UWO6 [No. 2]
functional: r2SCAN+rVV10
calculated bandgap energy: 1.79 eV